Calculated properties

Task: estimate the PBEsol on r2SCAN+rVV10 geometries result for a free-standing (100) film of 6 cation layers cut from polar orthorhombic (Pca21) Hf0.5Zr0.5O2 (polar axis c, Hf and Zr in alternate planes, with 2 H2O taken up on each face per 26 Å² cell) (remark: the same calculation in r2SCAN+rVV10 missed its lab check).
Answer: surface energy (mean of both faces, relative to the crystal and free H2O at 0 K) -0.18 J m-2